{"compound": "TiZr2SnS8", "space_group": "C2/m", "method": "optB86b-vdW", "energy of mixing from TiSn3S8 and TiZr3S8 in the R-3m structure [meV/atom]": 32.66}